First-principles data

Crystal; Symmetry; System; Method; Harmonic mean of the directional hole effective masses [m_e]
ZrSHCl; R3m; sheet, 1 layer; DFT (LDA); 0.640
monoclinic CdMgHg2S3Se; #6; -; optB88-vdW; 0.192